With PBEsol, we obtain for oxygen at an interstitial site in Au (gold) (Fm-3m, no. 225) (remark: not checked against measurements) a formation energy relative to that of O's most stable site of 0.00 eV. Calculations on the elementary step CH3C(O)CC(CH2)O* + O* → CH3C(O)CC(CH)O* + OH* on Mo(110) with harmonic transition-state theory on RPBE//rev-vdW-DF2 yield a log10 of the forward rate constant in s⁻¹ (200 °C, per site at unit coverages) of -5.0, a log10 of the forward rate constant in s⁻¹ (300 °C, per site at unit coverages) of -1.9, a log10 of the forward rate constant in s⁻¹ (400 °C, per site at unit coverages) of 0.3 and a log10 of the backward rate constant in s⁻¹ (300 °C, per site at unit coverages) of 7.6. With r2SCAN, we obtain for interstitial oxygen in amorphous indium zinc oxide (In:Zn = 1:3) (at a site where it rests at charge 0 as a peroxide ion, with O bonded to Zn at 2.06 Å, Zn at 2.06 Å, In at 2.40 Å, and O bonded to Zn at 1.96 Å, Zn at 2.16 Å, Zn at 2.24 Å, Fermi level at the conduction band minimum, against ½O2) (remark: a learned potential made the glass; not checked against measurements, and a related check on crystals missed; one site in one model; includes a lasting rearrangement of the glass) a formation energy (charge -2) of -0.45 eV. Calculations on the etch step (*Si)2(*SiI)SiI + I(g) → (*Si)2SiI2 + *SiI• (I• breaking the Si-Si dimer bond) on Si(100)-(2×1) surface with every surface dimer terminated by one I per atom (1.18 nm² cell) with RPBE//r2SCAN+rVV10 (remark: not checked against measurements; a ligand bridges two atoms, which the equation doesn't show; includes the strain of a crowded layer; its electronic state is in doubt; without the halogen atom's spin-orbit coupling) yield a reaction energy (from the separated reactants to the product) of 1.90 eV. With r2SCAN on r2SCAN+rVV10 geometries, we obtain for the reaction Si-O + HF → Si-F + H-O of one molecule with one Si-O bond in fluorosilicate glass (SiOF) with 7% F (modelled as Si36F8O68) (lowest found in a search over such bonds) (remark: the same calculation in r2SCAN+rVV10 missed its lab check on reaction energies; the glass is a bond-switching model) a reaction energy (from the free gas and the empty glass, negative if favourable) of -0.57 eV. With r2SCAN+rVV10, we obtain for a Si_2O≡Si• defect near the interface of the Al-doped HfO2/SiO2/Si(001) stack (0.5 Å into the Si from interface 1, the upper (001) face of Si against SiO2, total charge 0, reaction: Si• + H2 → Si-H + H) (remark: one path at one site in one model; the end is hardly a minimum; the same calculation in HSE06 missed its lab check) a reverse barrier of 0.01 eV and a reaction energy (final less initial state) of 0.87 eV. With r2SCAN, we obtain for S on N's site in Si2ON2 (Cmc21) a unpaired electrons (charge +1) of 0.0, a unpaired electrons (charge -1) of 0.0, a unpaired electrons (charge -2) of 1, a unpaired electrons (charge -3) of 0.0 and a local moment on the S atom (charge -2, in its PAW sphere) of 0.11 μB. With DD-PBE0 on HSE06 geometries, we obtain for the complex formed by a nitrogen substitutional on oxygen and a nitrogen substitutional on oxygen in monoclinic hafnium oxide (charge +3, spin 1/2, on the O site with 3 Hf at a mean 2.08 Å and the O site with 3 Hf at a mean 2.08 Å, about C1 symmetry, nucleus: N with 1 N at 1.18 Å and 3 Hf at 2.33 to 2.84 Å, part of the defect and with the most spin, mean of 2 alike) an isotropic ¹⁴N hyperfine coupling a of 5.70 MHz, an axial ¹⁴N hyperfine coupling b (A∥ = a + 2b) of 21.7 MHz, a quadrupole coupling eQVzz/h of ¹⁴N of 4.09 MHz and a net spin on the atom (in its Voronoi cell) of 0.395 electrons. Calculations on the complex formed by hydrogen at an interstitial site and a sulfur-site vacancy in zinc blende ZnS (in its lowest form at each charge) with HSE06 (remark: the pair may not be bound; not checked against measurements) yield a transition level above valence band (+3/+1) of 0.39 eV, a pressure coefficient of the transition level's height above the valence band (+3/+1) of -110 meV/GPa and a pressure coefficient of the transition level's depth below the conduction band (+3/+1) of 173 meV/GPa. With r2SCAN, we obtain for manganese at an interstitial site in germanium-I (in its lowest form at each charge) a transition level above valence band (+2/+1) of 0.19 eV, a pressure coefficient of the transition level's height above the valence band (+2/+1) of -21 meV/GPa and a pressure coefficient of the transition level's depth below the conduction band (+2/+1) of 68 meV/GPa. With rev-vdW-DF2, we obtain for cleavage of iodine from surface-bound SiHI2, with SiHI and I both staying adsorbed, on tetragonal MoSi2(112) terminated by silicon a Si-I distance in the transition state (breaking bond) of 2.75 Å, a magnitude of the transition state's imaginary frequency (rigid slab) of 19 cm-1, a net Bader charge on the adsorbate in the transition state of -0.27 e and a zero-point correction to the forward barrier of -0.02 eV. With RPBE on r2SCAN geometries, we obtain for Mo migration by the vacancy mechanism in Ti5Si3 (P63/mcm) (on Ti's site, paired with a vacancy of Ti) (remark: not checked against measurements) a solute-vacancy binding energy (positive if they attract) of 0.05 eV. Calculations on an O atom (in a molecule with no bond to the surface; bonded to C; one of 6 alike) of intact adsorbed dicobalt hexacarbonyl tert-butylacetylene on a-SiO2 with CH3 bonded to surface Si at 4.1 groups/nm² (coverage 0.69 per nm²) with HSE06 ΔSCF on r2SCAN+rVV10 geometries (remark: its lab check passed, but had no case like this; one small patch, and a learned potential made the glass) yield a core-level O 1s binding energy (from the vacuum level of the adsorbate-free surface, calibrated to one measured line) of 538.57 eV and a core-level O 1s binding-energy shift (relative to the substrate's own line) of 1.29 eV. Calculations on the reaction AsH3(g) → AsH2* + H* (dissociative adsorption; AsH2 goes to the Si atom and H to the Ge atom) at two bonded surface atoms (bare Si and bare Ge) on H/Si(110) surface, H-covered everywhere but the reaction site (1.25 nm² cell) with transition-state theory on rev-vdW-DF2//r2SCAN+rVV10 (remark: r2SCAN+rVV10 missed its lab check on barriers) yield a log10 of the rate constant of crossing the barrier in s⁻¹ (from the adsorbed state, 800 °C) of 10.5 and a log10 of the rate constant of crossing the barrier in s⁻¹ (from the adsorbed state, 1000 °C) of 10.8. Calculations on an inhibitor layer of imidazole (bound by imidazole → C3H3N2* + ½ H2) on W(110) (clean surface) (1.48 nm² cell) with rev-vdW-DF2//r2SCAN+rVV10 (remark: r2SCAN+rVV10 missed its lab check on layers' densities and losses) yield a reaction energy per added molecule (from 4 to 4.7 per nm²) of -1.41 eV, a reaction energy per added molecule (from 4.7 to 5.4 per nm²) of -0.86 eV, a reaction energy per added molecule (from 5.4 to 6.1 per nm²) of -0.49 eV and a reaction energy per added molecule (from 6.1 to 6.7 per nm²) of 0.97 eV. Calculations on a free-standing (011) slab of polar orthorhombic (Pca21) ZrO2 with 8 cation layers (polar axis c, at +1.5% biaxial strain, with 1 × (OH⁻ added on the positive face and H⁺ added on the negative face) per 39 Å² cell) with r2SCAN+rVV10 (remark: not checked against measurements) yield a change from the bulk in the spacing between cation layers 7 and 8 (counted from the polarization's positive face) of -11.5 %. Calculations on a layer of adsorbed COD on the Ru(0001) slab (1.02 nm² cell, cod: 1,5-cyclooctadiene) with rev-vdW-DF2 (remark: not checked against measurements) yield a mean adsorption energy per adsorbate (negative if bound) (1.0 per nm²) of -2.36 eV, a mean adsorption energy per adsorbate (negative if bound) (2.0 per nm²) of -1.89 eV, a mean adsorption energy per adsorbate (negative if bound) (2.9 per nm²) of -1.69 eV and a mean adsorption energy per adsorbate (negative if bound) (3.9 per nm²) of -1.11 eV. With ωB97M-V//PBE0-D3(BJ), we obtain for the gas-phase reaction La(tBu)Cl2 → LaCl2 + tBu (remark: not checked against measurements) a bond dissociation enthalpy at 298 K of 255.4 kJ/mol, a Gibbs energy of reaction at 298 K and 1 bar of 203 kJ/mol, a Gibbs energy of reaction at 500 K and 1 bar of 165 kJ/mol and a Gibbs energy of reaction at 700 K and 1 bar of 128 kJ/mol. With HSE06 on r2SCAN geometries, we obtain for an O atom (bonded to 3 Ga at 1.83 to 1.93 Å) in a-InGaO (In:Ga = 1:5) (defect-free, quenched sample 1) (remark: such values missed their lab check; a learned potential made the glass) a quadrupole coupling C_Q of ¹⁷O of 4.67 MHz. With r2SCAN, we obtain for an O atom (bonded to 1 In, 1 Ga and 2 Zn; 3.48 Å from the defect) at an O vacancy holding one H (charge -1; as H on metal; the missing O was bonded to 2 In, 1 Ga and 1 Zn; nearest metals In at 2.0 Å, Zn at 2.0 Å, Ga at 2.5 Å, In at 2.6 Å and Zn at 3.1 Å) in non-crystalline In–Ga–Zn oxide with [In]:[Ga]:[Zn] = 1:3:6 (remark: such values missed their lab check; a learned potential made the glass; the structure isn't a minimum in HSE06; metals trap two of the electrons, and in HSE06 such forms are almost never as stable as charge +1; includes a lasting rearrangement of the glass; the sign means little, as η is near 1) a quadrupole coupling C_Q of ¹⁷O of 1.32 MHz and a field-gradient asymmetry η of 0.92. With r2SCAN+rVV10, we obtain for Hf lattice-matched in-plane to an Ti(0001) substrate (3 monolayers) (remark: the slab's magnetism may be an artefact) a work function of 4.66 eV, a shortest distance from the first layer to substrate Ti of 3.04 Å, a magnitude of the top layer's Hirshfeld spin moment per atom of 0.48 μB and a top layer's d-band centre relative to the Fermi level of 1.69 eV. Calculations on wz-Al0.83Sc0.17N with a cation-site Y concentration of 12.5% (stress-free, one quasi-random Al34Sc8Y6N48 cell) with r2SCAN+rVV10 yield a density of 3.657 g/cm³, an effective polar phonon frequency (perpendicular to c) of 589 cm-1 and an effective polar phonon frequency (along c) of 487 cm-1. With scalar-relativistic MP2, we obtain for an isolated Ru⁰–Cd⁰ atom pair (lowest electronic state found, relative to the separate atoms) (remark: not checked against measurements) an interaction energy (0.9 Å apart) of 352.2 eV, an interaction energy (1 Å apart) of 222.3 eV, an interaction energy (1.1 Å apart) of 144.6 eV, an interaction energy (1.2 Å apart) of 95.22 eV, an interaction energy (1.3 Å apart) of 61.34 eV and an interaction energy (1.4 Å apart) of 40.13 eV. Calculations on a threefold-coordinated Ge with two Si and one Ge neighbours and an unpaired dangling bond, near SiO2 on relaxed Si0.5Ge0.5(001) (0.9 Å into the Si0.5Ge0.5 from interface 1, total charge 0, reaction: Ge• + H2O → Ge-OH + H) with r2SCAN + harmonic transition-state theory (remark: one path at one site in one model; the released atom ends up bonded, not free; only H's modes are counted; no tunnelling; not checked against measurements) yield a kinetic isotope effect on the forward rate, hydrogen over deuterium (at 125 °C) of 6.8 and a kinetic isotope effect on the forward rate, hydrogen over deuterium (at 400 °C) of 3.2.